Calculated properties

formula, space group, case, functional, remark, surface energy [J/m²]
KCu3S2(100) surface, #12, 19.8 Å film, BLYP, doubtful: it includes the strain energy of another functional's geometry, 0.36